IrTe2 in P-3m1, 193Ir Mössbauer spectrum
functional: r2SCAN+rVV10
Ir quadrupole splitting: 0.84 mm/s
Vzz at the Ir nucleus: 5.45 ×10²¹ V/m²
asymmetry parameter of the electric field gradient at Ir: 0.00

Cu₄Pt₄Mn in I4/mmm, no. 139
functional: r²SCAN
Vzz at the Pt nucleus: 4.50 ×10²¹ V/m²
asymmetry parameter of the electric field gradient at Pt: 0.81

AuKSe in Cmcm, no. 63
functional: r2SCAN+rVV10
Vzz at the Au nucleus: -47.6 ×10²¹ V/m²
asymmetry parameter of the electric field gradient at Au: 0.09

In₀.₃₇₅Al₀.₅₆₂₅Ga₀.₀₆₂₅N/GaN heterojunction, coherently strained to (101̄0)-oriented ZnO
functional: HSE06 + spin-orbit coupling
remark: this method failed a lab check: barrier for holes
Ev(first layer) - Ev(second layer): -0.243 eV